First-principles data

crystal  symmetry  case  functional  result
Sn2GeI6  P-31m, No. 162  -  r2SCAN+rVV10  Vzz at the Sn nucleus 0.98 ×10²¹ V/m²; asymmetry parameter η of the Sn EFG tensor 0.00; Vzz at the Ge nucleus 0.27 ×10²¹ V/m²; asymmetry parameter η of the Ge EFG tensor 0.00; magnitude of CQ(Ge) 1.26 MHz; highest Ge NQR frequency 0.211 MHz
Zr2TiAgO  P4/mmm, No. 123  -  r2SCAN  partial DOS of Zr 4d states at EF per eV and Zr atom 0.89; partial DOS of Ti 3d states at EF per eV and Ti atom 0.77; partial DOS of Ag 4d states at EF per eV and Ag atom 0.13; partial DOS of O 2p states at EF per eV and O atom 0.045
Ti12ZnSn3  Pmmm, No. 47  -  r2SCAN  DOS at EF with SOC 0.81 per eV per atom
Sc3InCN  P-3m1, No. 164  -  r2SCAN  Drude plasma energy ħΩ_p 3.39 eV; r.m.s. Fermi speed 3.92 ×10⁵ m/s; product of electrical resistivity ρ and carrier mean free path λ 20.5 ×10⁻¹⁶ Ω m²; minimum plasma frequency 0.49 eV; ωp,max 4.13 eV; resistivity × MFP along the best axis 13.9 ×10⁻¹⁶ Ω m²
TiTa6W2  C2/m, No. 12  -  r2SCAN  reflectance at 450 nm 48 %; reflectance at 550 nm 47 %; reflectance at 633 nm 52 %; reflectance at 650 nm 53 %
ordered TiGa0.2Al0.8  P4/mmm, No. 123  -  r2SCAN  bulk modulus K 123 GPa
Ti3Ir4In  P4/mmm, No. 123  193Ir Mössbauer parameters  r2SCAN  Ir isomer shift δ (vs. Ir metal) 0.71 mm/s
Hf2ZnIn  P4/mmm, No. 123  -  r2SCAN  E_form -0.21 eV atom⁻¹
K3Hg2Cl7  I4/mmm, No. 139  -  r2SCAN+rVV10  energy separation ΔE to the next valence band 0.00 eV
Ni4Nb2O9  Pbcn, No. 60  -  r2SCAN+U  net spin moment 0.00 μ_B/atom
Na2Ti(PO4)2  P-3, No. 147  -  r2SCAN  energy separation ΔE to the next valence band 0.00 eV
FrLi3Po2  C2/m, No. 12  -  r2SCAN+rVV10  nearest-neighbour Li–Po distance 2.71 Å; distance between nearest lithium atoms 2.74 Å; nearest-neighbour Fr–Li distance 4.03 Å